Computed values

- reaction Ru(dmbd)* → Ru(CH3C(CH)C(CH2)CH3)* + H* on Ru(0001), dmbd: 2,3-dimethylbutadiene: harmonic transition-state theory on r2SCAN+rVV10//rev-vdW-DF2 (remark: the same calculation in rev-vdW-DF2 missed its lab check on barriers) log10 of the forward rate coefficient in s⁻¹ at 200 °C 10.9, log10 of the forward rate coefficient in s⁻¹ at 300 °C 11.1, log10 of the forward rate coefficient in s⁻¹ at 400 °C 11.2, log10 of the reverse rate constant in s⁻¹ at 300 °C, per site at unit coverages 7.9
- the reaction MoOI2* → MoI2* + O* on Mo(110): harmonic transition-state theory on optB88-vdW//rev-vdW-DF2 (remark: the same calculation in rev-vdW-DF2 missed its lab check on barriers; the saddle has no imaginary mode on a rigid slab) log10 of the forward rate coefficient in s⁻¹ at 200 °C 10.9, log10 of the forward rate coefficient in s⁻¹ at 300 °C 11.2, log10 of the forward rate coefficient in s⁻¹ at 400 °C 11.4